Simulation summary

r2SCAN+rVV10 gives amorphous Ge–Sb–Se (19 at.% Ge, 17 at.% Sb and 64 at.% Se) (remark: a learned potential made the glass; its conductivities tend to be high) a Cahill-Pohl minimum thermal conductivity at 300 K of 0.24 W/(m K), a Cahill-Pohl minimum thermal conductivity at high temperature of 0.25 W/(m K), a longitudinal speed of sound of 2.11 km/s and a transverse speed of sound of 1.13 km/s.
r2SCAN+rVV10 gives amorphous Si0.429B0.571:H (37 at.% H, 2.069 g/cc) (remark: a learned potential made the glass; this method failed its lab check; its conductivities tend to be low) a Allen-Feldman thermal conductivity (100 K) of 0.315 W/(m K), a Allen-Feldman thermal conductivity (150 K) of 0.405 W/(m K), a Allen-Feldman thermal conductivity (200 K) of 0.463 W/(m K), a Allen-Feldman thermal conductivity (250 K) of 0.505 W/(m K), a Allen-Feldman thermal conductivity (400 K) of 0.577 W/(m K) and a Allen-Feldman thermal conductivity (500 K) of 0.602 W/(m K).